First-principles data

## CaAg2SeTe in P3m1
DFT-PBEsol results
remark: without LO-TO splitting
maximum zone-center phonon frequency (no LO-TO splitting): 182 1/cm

## TiTaAgAl5 in P4/mmm
SevenNet-l3i5 (machine-learned potential) results
remark: without LO-TO splitting
maximum zone-center phonon frequency (no LO-TO splitting): 317 1/cm

## In2SbTe in P4/mmm
DFT-PBEsol results
remark: without LO-TO splitting
maximum zone-center phonon frequency (no LO-TO splitting): 136 1/cm

## ordered Ge0.6Si0.4 in R-3m
DFT-PBEsol results
remark: without LO-TO splitting
maximum zone-center phonon frequency (no LO-TO splitting): 465 1/cm

## Pt3SeS3Te2 in P3m1, +1.2% biaxial strain in the (0001) plane
r²SCAN+D3(BJ) results
remark: without LO-TO splitting
maximum zone-center phonon frequency (no LO-TO splitting): 304 1/cm

## Ti2Ni3 in C2/m, on the lattice of Ti2Au3
DFT-r2SCAN results
remark: without LO-TO splitting
maximum zone-center phonon frequency (no LO-TO splitting): 179 1/cm

## SrMgZn2F8 in Cmmm, +2.4% equibiaxial strain in (001)
r²SCAN+D4 results
remark: without LO-TO splitting
maximum zone-center phonon frequency (no LO-TO splitting): 485 1/cm

## TiIrRhCd in I-4m2, lattice parameters set to TiIrRhIn values
DFT-HSE06 results
remark: without LO-TO splitting
maximum zone-center phonon frequency (no LO-TO splitting): 230 1/cm